Computed values

When a vacancy–Mg defect pair (v_O–Mg_In) in bixbyite indium oxide (charge +2, spin 1/2, on the In site with 6 O at a mean 2.19 Å, about C1 symmetry, nucleus: In with 5 O at 2.10 to 2.21 Å, 2.61 Å from the atom with the most spin) is calculated with r2SCAN on HSE06 geometries (remark: the isotropic part lacks core polarization), the isotropic ¹¹⁵In hyperfine coupling a is -146 MHz and the axial ¹¹⁵In hyperfine coupling b (A∥ = a + 2b) is 0.95 MHz.
We ran DD-PBE0 on HSE06 geometries on Si on Ga's site next to a vacancy of In in InGaZnO4 [P2/m] (Ga and Zn ordered in rows, charge -1, spin 1/2, on the In site with 6 O at a mean 2.19 Å, about C1 symmetry, nucleus: In with 6 O at 2.14 to 2.24 Å, 5.06 Å from the atom with the most spin) (remark: the isotropic part lacks core polarization) and found that its isotropic ¹¹⁵In hyperfine coupling a is -4.96 MHz and its axial ¹¹⁵In hyperfine coupling b (A∥ = a + 2b) is 0.26 MHz.